PBEsol gives Ta₂AgLiO₆ (R32) an elastic-constant Debye temperature TD of 436.0 K.
PET-OMat-S (machine-learned potential) predicts that ordered Ge₀.₃₇₅Si₀.₆₂₅ (Amm2) has an elastic-constant Debye temperature TD of 468.9 K.
PET-MAD-S 1.6 (machine-learned potential) predicts that Si₅C₃Ge₂ (C2) has an elastic-constant Debye temperature TD of 719.3 K.
MACE-MPA-0 (machine-learned potential) predicts that GaAlIn2O6 (Cm) has an elastic-constant Debye temperature TD of 385.6 K.
PBEsol predicts that MoHfN₂ (P-6m2) has an elastic-constant Debye temperature TD of 612.5 K.
MACE-MPA-0+D3(BJ) (machine-learned potential) predicts that InGaSc2O6 (Cm) has an elastic-constant Debye temperature TD of 435.4 K.
PET-OMat-S (machine-learned potential) gives Al₂NiCo (P4/mmm) an elastic-constant Debye temperature TD of 487.7 K.
LDA predicts that In4SbAsP2 (P-42m) (remark: doubtful) has an elastic-constant Debye temperature TD of 228.1 K.
PET-MAD-S 1.6 (machine-learned potential) predicts that Al₂Mg₅ (C2/m) has an elastic-constant Debye temperature TD of 425.2 K.
PET-OMAD-S+D3(BJ) (machine-learned potential) gives ordered GaP₀.₄As₀.₆ (Imm2) an elastic-constant Debye temperature TD of 343.4 K.
PBEsol predicts that AuGaAl (P4mm) has an elastic-constant Debye temperature TD of 223.5 K.
r2SCAN gives Al3GaP4 (Pm) an elastic-constant Debye temperature TD of 520.7 K.